1. thermal atomic layer deposition of Mo3Si from MoI4 followed by Si3H8 on the Si-terminated Mo3Si(110) surface, doses: 10 Pa for 2 s then 100 Pa for 10 s, with 5 s purges: a mean-field microkinetic model on optB88-vdW//rev-vdW-DF2 (worse than guessing on published processes) (remark: this model missed its lab check; growth from the precursor alone may be false; some by-products' volatility is assumed; self-limited growth, off the film's composition; the amount may depend on the film's assumed reach) net number of Mo atoms deposited per unit area per cycle at 200 °C 16 atoms/nm², net number of Si atoms deposited per unit area per cycle at 200 °C 32 atoms/nm²
2. thermal ALD of Mo on Mo(110) from MoO2I2, then NH3, then H2, doses: 10 Pa for 2 s then 100 Pa for 10 s then 100 Pa for 10 s, with 5 s purges: a mean-field microkinetic model on rev-vdW-DF2 (worse than guessing on published processes) (remark: this model missed its lab check; saturation is unsure, as dense layers rebuild the surface; no growth of Mo, with solid Mo2N favoured; that may be false, as this functional puts deposition too far uphill) net number of Mo atoms deposited per unit area per cycle at 400 °C 0.00 atoms/nm²
3. thermal ALD of MoSi2 on Si-terminated hexagonal MoSi2(10-11) from MoO2Cl2, then SiH4, doses: 10 Pa for 2 s then 100 Pa for 10 s, with 5 s purges: a mean-field microkinetic model on rev-vdW-DF2 (worse than guessing on published processes) (remark: this model missed its lab check; some by-products' volatility is assumed; saturation is unsure, as dense layers rebuild the surface; no growth of MoSi2, with solid SiO2 favoured; that may be false, as this functional puts deposition too far uphill; not yet steady) net number of Mo atoms deposited per unit area per cycle at 100 °C 0.017 atoms/nm², net number of Si atoms deposited per unit area per cycle at 100 °C 0.034 atoms/nm², net number of Mo atoms deposited per unit area per cycle at 200 °C 0.00 atoms/nm², net number of Si atoms deposited per unit area per cycle at 200 °C 0.00 atoms/nm²